Crystal & System & Theory & Remark & Vertical trap level above EV of monolayer WSe2 for charge +2 to +1 [eV] & Franck-Condon relaxation energy in charge state +1 after the vertical transition from +2 [eV] & Vertical trap level above EV of monolayer WSe2 for charge +1 to +2 [eV] & Franck-Condon relaxation energy in charge state +2 after the vertical transition from +1 [eV] & Mass-weighted atomic displacement on charge capture or emission, ΔQ (+2/+1) [amu^½ Å] \\
\hline
W on Hf's site near the interface of amorphous HfO2 on monolayer WSe2 & 2.7 Å into the amorphous HfO2 from interface 1, at a site bonded to 7 O & HSE06+D3(BJ) & one site in one model; this method missed its lab check & 1.60 & 1.03 & -0.43 & 1.01 & 4.3 \\